Computed values

3L-WS2 with AbA/CaC/AbA stacking order, sites lettered from the bottom, anions in capitals by optB86b-vdW (remark: not checked against measurements) -> vacuum-aligned VBM (upper-side vacuum) -5.433 eV, conduction band edge with respect to the vacuum level above the slab -4.183 eV
one Cu atom on free-standing monolayer 1H-WSe2 with one Se vacancy in the upper face, where it lands from above, in a periodic sheet of 80 atoms by HSE06+rVV10 on r2SCAN+rVV10 geometries -> highest occupied level relative to vacuum on the atom side -4.87 eV, LUMO energy relative to the vacuum level on the atom's side -4.00 eV
zinc selenide in #216, cadmium replacing zinc at the intrinsic stacking fault on the (111) plane, charge 0 by DFT (r2SCAN) -> QTAIM charge of Cd in the site adjacent to the fault plane 0.81 e, dNN(Cd), site closest to fault plane 2.615 Å, net atomic charge of Cd from Bader analysis, far from the fault 0.80 e, shortest interatomic distance to Cd at a site far from the fault 2.611 Å, relaxation volume at a bulk-like site far from the fault plane 11.0 Å^3
CH3CH2OH* dissociation to CH3CHOH* + H* on Br/Mo(110) with 5.3 Br atoms/nm², 1.12 nm² cell by harmonic transition-state theory on optB88-vdW//rev-vdW-DF2 (remark: the same calculation in rev-vdW-DF2 missed its lab check on clean surfaces' barriers; the barrier may be too high, as the path starts above the reactants' lowest state; the layer rearranges into a higher form than its reference, and a lower one may exist; any barrier to entering the layer is left out) -> log10(sr) at 300 °C, with sr the reactive sticking coefficient without blocking by the layer -5.1
Zn2SnO4 in P4122, Hf on Zn's site, on the 4a site with 6 O neighbours at a mean 2.13 Å, with the pure elements as reservoirs by r2SCAN with HSE06 band edges (remark: not checked against measurements) -> formation energy with the Fermi level at midgap -6.48 eV, favoured charge state with the Fermi energy at the middle of the band gap 2 e
AlMe adsorbed on hydroxylated α-Al2O3(0001), with 15.3 bridging OH per nm², coverage 0.73 per nm², reacted: AlCH4 (with H from the surface, on O) by ωB97M-V//r2SCAN+rVV10 (remark: not checked against measurements; other products may be lower) -> reactive adsorption energy relative to the gas-phase molecule (negative = exothermic) -3.78 eV
first transition state in the aqueous cleavage of the Si-C bond of SiF3-CH3 (a cluster model of a low-k organosilicate) by OH⁻ with N(CH3)4⁺, 3 further explicit waters, etchant at 1 mol/L, its parts already together, associative path; at this point: Si-O forms and H transfer by B3LYP-D4/C-PCM -> distance between the central Si and the leaving C 1.819 Å, modulus of the imaginary frequency ωi 35 cm^-1, bond-forming Si–O distance 2.909 Å, attack angle relative to the bond to the leaving group 81 °
amorphous InGaZnO4, O atom (bonded to 1 In and 2 Ga; to 1 In, 2 Ga and 1 Zn without the defect; 3.87 Å from the defect) at interstitial H (charge -1; as a hydroxyl; nearest metals Zn at 2.4 Å, Ga at 2.5 Å, Ga at 2.5 Å, In at 2.7 Å and Zn at 3.2 Å) by LAK on r2SCAN geometries (remark: such values missed their lab check; a learned potential made the glass; metals trap two of the electrons, and in HSE06 such forms are almost never as stable as charge +1; includes a lasting rearrangement of the glass) -> oxygen-17 quadrupolar coupling C_Q 3.90 MHz
ligand redistribution GeH4(g) + SiH2Cl2(g) → GeH3Cl(g) + SiH3Cl(g) by CCSD(T)//ωB97X-D3(BJ) (remark: not checked against measurements; its basis overbinds saddles with such heavy atoms, so the barrier is probably too low) -> ΔH‡(298 K) relative to separated reactants on the singlet surface 195.4 kJ/mol
reaction chain-C6* → CCCCC* + C* on Si-terminated PtSi(011) (axes b < a < c), chain-C6: a chain of bare carbon atoms by RPBE//rev-vdW-DF2 -> reaction barrier measured from the adsorbed reactant 2.81 eV
pseudomorphic Ir on bare WC(0001), ending in W by r2SCAN+rVV10 -> misfit strain εm of the film, referenced to its own fcc (111) (tensile positive) 7.2 %
beta-silicon nitride in #176, point defect Ag(i), net spin 1 μB at charge -2 and 0 μB at charge -3 by hybrid DFT (HSE06) (remark: one charge is never the lowest (negative U); such energies were too low in their lab check) -> vertical excitation energy from the defect level to the CBM, initial charge state -3 1.31 eV, vertical emission energy for radiative hole capture at charge state -3 4.46 eV
the gas-phase dissociative electron attachment e⁻ + SiCpF2 → SiF2⁻ + Cp by r2SCAN-D4//ωB97X-D3(BJ) (remark: not checked against measurements) -> reaction threshold energy from thermochemistry at 0 K 0.70 eV
Pca2₁ ZrO2 with 6.25% Ge on the cation sites, (001) film at +2% biaxial strain, one quasi-random Zr30Ge2O64 cell, uniform polarization reversal through the tetragonal structure by HSE06 on r2SCAN+rVV10 geometries (remark: not checked against measurements; the path passes a structure below both polar states) -> ferroelectric switching barrier 5.2 meV per formula unit
titanium nitride in #225, in biaxial tension in (110), equal strains in the plane, free along its normal by DFT (r2SCAN) (remark: run without spin, though a magnetic state lies lower at the highest stress; past the first instability in r2SCAN) -> relative volume change at 22% biaxial strain 37.1 %, relative volume change at 24% biaxial strain 40.5 %, relative volume change at 26% biaxial strain 43.5 %, relative volume change at 28% biaxial strain 45.8 %
silicon-I, Au(Si)-N(Si) associate, charge -1, spin 1/2, about Cs symmetry, nucleus: Si with 3 Si at 2.31 to 2.35 Å and 1 Au at 2.38 Å, 2.38 Å from the atom with the most spin, mean of 2 alike by r2SCAN on HSE06 geometries (remark: the isotropic part lacks core polarization) -> ²⁹Si a_iso -111 MHz, axial component b of the ²⁹Si hyperfine tensor (A∥ = a + 2b) -20.8 MHz